DFT results

| crystal | system | functional | result |
|---|---|---|---|
| As$_2$S$_2$Se | two-dimensional (2D) nanosheet | HSE06 hybrid DFT | theoretical widest DOS gap near the Fermi level E$_F$ 2.984 eV; theoretical occupied-unoccupied gap 2.984 eV |
| Ruddlesden–Popper Ba$_3$Sn$_2$O$_7$ | bismuth-on-tin substitution, on 1 of 4 sublattice sites | r2SCAN meta-GGA | substitution energy 2.9 eV |